First-principles data

Crystal	Space group	Functional	Result
BaGeRuO6	P312	r²SCAN	bandgap pressure coefficient α<sub>P</sub> -3.4 meV/GPa; calculated ∂E<sub>g</sub>/∂(ln V) 0.31 eV; calculated volume deformation potential of the minimum direct band gap 0.31 eV; d(log moment)/d(log volume) 0.13; bulk modulus under hydrostatic loading 91.6 GPa
C₆H₅AgN₂S	P2₁2₁2₁, no. 19	r²SCAN+rVV10	bandgap pressure coefficient α<sub>P</sub> -62.2 meV/GPa; calculated ∂E<sub>g</sub>/∂(ln V) 0.74 eV; calculated volume deformation potential of the minimum direct band gap 0.23 eV; bulk modulus under hydrostatic loading 11.9 GPa
MgFeSn2O6	P1	r²SCAN+U	bandgap pressure coefficient α<sub>P</sub> 9.3 meV/GPa; calculated ∂E<sub>g</sub>/∂(ln V) -1.48 eV; calculated volume deformation potential of the minimum direct band gap -1.62 eV; d(log moment)/d(log volume) 0.00; bulk modulus under hydrostatic loading 158 GPa
Ag3 P7 Sn1	P2<sub>1</sub>/m	r²SCAN	bandgap pressure coefficient α<sub>P</sub> -7.6 meV/GPa; calculated ∂E<sub>g</sub>/∂(ln V) 0.55 eV; calculated volume deformation potential of the minimum direct band gap 0.26 eV; bulk modulus under hydrostatic loading 72.6 GPa